First-principles data

Q: What does HSE06-D3(BJ)//r2SCAN+rVV10 give for the etch step (*O)3SiBr + HF(g) + H2O(g) → (*O)3SiF + HBr(g) + H2O(g) (HF replacing Br, with H2O as the proton's relay) on hydroxylated α-cristobalite SiO2(101) (4.9 OH/nm², single silanols) (in-plane cell area of 1.63 nm²) (remark: not checked against measurements)?
A: The coadsorption energy E_coads of both reactant molecules (negative = bound) is -1.32 eV, the overall reaction energy (isolated reactants to isolated products) is -0.43 eV, the adsorbed product complex energy with respect to the isolated reactants is -1.27 eV and the E(both gaseous products desorbed) − E(both adsorbed) is 0.84 eV.